First-principles data

the aqueous equilibrium [ZrCl3(OH)(H2O)2] + Cl⁻ + H⁺ ⇌ [ZrCl4(H2O)2] + H2O; r2SCAN-D4/SMD//B3LYP-D4 with no outer waters and a literature proton hydration energy (remark: not checked against measurements, and ωB97M-V/SMD's mean absolute error on binding constants is 8.1 log units); base-10 logarithm of the equilibrium constant at 25 °C: 3.6
the aqueous equilibrium [Ge(OH)4] + C6H6O2 ⇌ [Ge(C6H4O2)(OH)2(H2O)] + H2O, ligand, in any protonation state: catecholate; LC-ωPBE-D3(BJ)/SMD//B3LYP-D4 with no outer waters (remark: not checked against measurements, and ωB97M-V/SMD's mean absolute error on binding constants is 8.1 log units); base-10 logarithm of the equilibrium constant at 25 °C: -2.3
aqueous-phase ligand substitution step [TiOCl3(OH)]²⁻ + H⁺ + Cl⁻ ⇄ [TiOCl4]²⁻ + H2O; r2SCAN-D4/SMD//B3LYP-D4 with no outer waters and a literature proton hydration energy (remark: not checked against measurements, and ωB97M-V/SMD's mean absolute error on binding constants is 8.1 log units); base-10 logarithm of the equilibrium constant at 25 °C: 9.2
reaction of [Hf(OH)6]²⁻ with C2H4O2 in water to give [Hf(C2H3O2)(OH)5]²⁻ and H2O, ligand, in any protonation state: acetate; ωB97M-V/SMD//B3LYP-D4 with 12 explicit outer waters plus a DLPNO-CCSD(T) correction found without them (remark: not checked against measurements, and ωB97M-V/SMD's mean absolute error on binding constants is 1.8 log units; a structure keeps a stray imaginary mode); base-10 logarithm of the equilibrium constant at 25 °C: 6.9
[Sn(OH)4(H2O)2](aq) + H4SiO4(aq) = [Sn(H3SiO4)(OH)3(H2O)2](aq) + H2O, ligand, in any protonation state: silicate; r2SCAN-D4/SMD//B3LYP-D4 with 12 explicit outer waters (remark: not checked against measurements, and ωB97M-V/SMD's mean absolute error on binding constants is 1.8 log units); base-10 logarithm of the equilibrium constant at 25 °C: -1.2
the aqueous equilibrium [NbO(OH)3(H2O)2] + C2H2O4 ⇌ [NbO(C2O4)(OH)(H2O)2] + 2 H2O, ligand, in any protonation state: oxalate; r2SCAN-D4/SMD//B3LYP-D4 with no outer waters (remark: not checked against measurements, and ωB97M-V/SMD's mean absolute error on binding constants is 8.1 log units); base-10 logarithm of the equilibrium constant at 25 °C: 8.2
aqueous equilibrium [MoO3(OH)]⁻ + C2H2O4 ⇌ [MoO2(C2O4)(OH)(H2O)]⁻, ligand, in any protonation state: oxalate; r2SCAN-D4/SMD//B3LYP-D4 with no outer waters (remark: not checked against measurements, and ωB97M-V/SMD's mean absolute error on binding constants is 8.1 log units); base-10 logarithm of the equilibrium constant at 25 °C: 7.7
[WO2(OH)2(H2O)2](aq) + HF(aq) = [WO2F(OH)(H2O)2](aq) + H2O; PBE0-D3(BJ)/SMD//B3LYP-D4 with 12 explicit outer waters (remark: not checked against measurements, and ωB97M-V/SMD's mean absolute error on binding constants is 1.8 log units); base-10 logarithm of the equilibrium constant at 25 °C: 2.3
the aqueous equilibrium [NbOF2(OH)(H2O)2] + HF ⇌ [NbOF3(H2O)2] + H2O; PBE0-D3(BJ)/SMD//B3LYP-D4 with no outer waters (remark: not checked against measurements, and ωB97M-V/SMD's mean absolute error on binding constants is 8.1 log units); base-10 logarithm of the equilibrium constant at 25 °C: 6.6
[Zr(OH)4(H2O)2](aq) + C2H4O3(aq) = [Zr(C2H2O3)(OH)2(H2O)3](aq) + H2O, ligand, in any protonation state: glycolate; ωB97M-V/C-PCM//B3LYP-D4 with no outer waters (remark: not checked against measurements, and ωB97M-V/SMD's mean absolute error on binding constants is 8.1 log units); base-10 logarithm of the equilibrium constant at 25 °C: 4.8
aqueous-phase ligand substitution ([Sb(OH)6]⁻ + Cl⁻ + H⁺ ⇄ [SbCl(OH)5]⁻ + H2O); DLPNO-CCSD(T)/CBS//B3LYP-D4 plus ωB97M-V/SMD solvation with no outer waters and a literature proton hydration energy (remark: not checked against measurements, and ωB97M-V/SMD's mean absolute error on binding constants is 8.1 log units); base-10 logarithm of the equilibrium constant at 25 °C: 10.1
the aqueous equilibrium [TeO(OH)2(H2O)2] + HF ⇌ [TeF(OH)3(H2O)] + H2O; PBE0-D3(BJ)/SMD//B3LYP-D4 with 12 explicit outer waters (remark: not checked against measurements, and ωB97M-V/SMD's mean absolute error on binding constants is 1.8 log units); base-10 logarithm of the equilibrium constant at 25 °C: 0.8
the aqueous equilibrium [SiO2(OH)2]²⁻ + C2H5NO2 ⇌ [SiO(C2H3NO2)(OH)2]²⁻ + H2O, ligand, in any protonation state: acetohydroxamate; PBE0-D3(BJ)/SMD//B3LYP-D4 with 12 explicit outer waters (remark: not checked against measurements, and ωB97M-V/SMD's mean absolute error on binding constants is 1.8 log units); base-10 logarithm of the equilibrium constant at 25 °C: -1.1
complexation equilibrium [TiOCl2(H2O)3] + H⁺ + Cl⁻ ⇌ [TiCl3(OH)(H2O)2] + H2O in aqueous medium; PBE0-D3(BJ)/SMD//B3LYP-D4 with 12 explicit outer waters (remark: not checked against measurements, and ωB97M-V/SMD's mean absolute error on binding constants is 1.8 log units); base-10 logarithm of the equilibrium constant at 25 °C: -3.4
aqueous conversion of [Ta(C2H3O2)(OH)4(H2O)] and C2H4O2 into [Ta(C2H3O2)2(OH)3] with elimination of 2 H2O, ligand, in any protonation state: acetate; r2SCAN-D4/SMD//B3LYP-D4 with no outer waters (remark: not checked against measurements, and ωB97M-V/SMD's mean absolute error on binding constants is 8.1 log units); base-10 logarithm of the equilibrium constant at 25 °C: 0.3
the aqueous equilibrium [NbO(OH)4(H2O)]⁻ + C2H5NO2 ⇌ [NbO(C2H4NO2)(OH)3]⁻ + 2 H2O, ligand, in any protonation state: glycinate; r2SCAN-D4/SMD//B3LYP-D4 with no outer waters (remark: not checked against measurements, and ωB97M-V/SMD's mean absolute error on binding constants is 8.1 log units); base-10 logarithm of the equilibrium constant at 25 °C: 4.7
the aqueous equilibrium [Zr(C2O4)(OH)2(H2O)3] + C2H2O4 ⇌ [Zr(C2O4)2(H2O)4] + H2O, ligand, in any protonation state: oxalate; ωB97M-V/C-PCM//B3LYP-D4 with no outer waters (remark: not checked against measurements, and ωB97M-V/SMD's mean absolute error on binding constants is 8.1 log units); base-10 logarithm of the equilibrium constant at 25 °C: 6.8
[MoO2(O2)(H2O)2](aq) + H2O2(aq) = [MoO(O2)2(H2O)2](aq) + H2O, ligand, in any protonation state: peroxide; ωB97M-V/SMD//B3LYP-D4 with no outer waters (remark: not checked against measurements, and ωB97M-V/SMD's mean absolute error on binding constants is 8.1 log units); base-10 logarithm of the equilibrium constant at 25 °C: 6.5; standard free energy of reaction (ΔG°_r, 25 °C): -37.3 kJ mol⁻¹
reaction [VO2(H2O)4]⁺ + H4SiO4 ⇌ [VO(H3SiO4)(OH)(H2O)3]⁺ + H2O in aqueous solution, ligand, in any protonation state: silicate; ωB97M-V/SMD//B3LYP-D4 with 12 explicit outer waters plus a DLPNO-CCSD(T) correction found without them (remark: not checked against measurements, and ωB97M-V/SMD's mean absolute error on binding constants is 1.8 log units); base-10 logarithm of the equilibrium constant at 25 °C: -9.2
aqueous equilibrium [SiO(OH)3]⁻ + C6H6O3 ⇌ [Si(C6H5O3)(OH)4]⁻, ligand, in any protonation state: maltolate; PBE0-D3(BJ)/SMD//B3LYP-D4 with no outer waters (remark: not checked against measurements, and ωB97M-V/SMD's mean absolute error on binding constants is 8.1 log units); base-10 logarithm of the equilibrium constant at 25 °C: -2.4
displacement of 2 H2O from [Zr(OH)2(H2O)6]²⁺(aq) by C4H6O6(aq) to form [Zr(C4H4O6)(H2O)6]²⁺(aq), ligand, in any protonation state: L-tartrate; ωB97M-V/C-PCM//B3LYP-D4 with no outer waters (remark: not checked against measurements, and ωB97M-V/SMD's mean absolute error on binding constants is 8.1 log units); base-10 logarithm of the equilibrium constant at 25 °C: 6.3
the aqueous equilibrium [MoO2(OH)2(H2O)] + C2H4O2 ⇌ [MoO2(C2H3O2)(OH)(H2O)2], ligand, in any protonation state: acetate; ωB97M-V/C-PCM//B3LYP-D4 with no outer waters (remark: not checked against measurements, and ωB97M-V/SMD's mean absolute error on binding constants is 8.1 log units); base-10 logarithm of the equilibrium constant at 25 °C: -0.8
[Zr(OH)4(H2O)2](aq) + HNO2(aq) = [Zr(NO2)(OH)3(H2O)2](aq) + H2O, ligand, in any protonation state: nitrite; PBE0-D3(BJ)/SMD//B3LYP-D4 with no outer waters (remark: not checked against measurements, and ωB97M-V/SMD's mean absolute error on binding constants is 8.1 log units); base-10 logarithm of the equilibrium constant at 25 °C: 5.0
formation of [Sb(C2H4NO2)(OH)2(H2O)] from [Sb(OH)3] and C2H5NO2 in aqueous solution, ligand, in any protonation state: glycinate; ωB97M-V/SMD//B3LYP-D4 with 12 explicit outer waters (remark: not checked against measurements, and ωB97M-V/SMD's mean absolute error on binding constants is 1.8 log units; a species may have a lower form); base-10 logarithm of the equilibrium constant at 25 °C: -3.0; standard free energy of reaction (ΔG°_r, 25 °C): 17.1 kJ mol⁻¹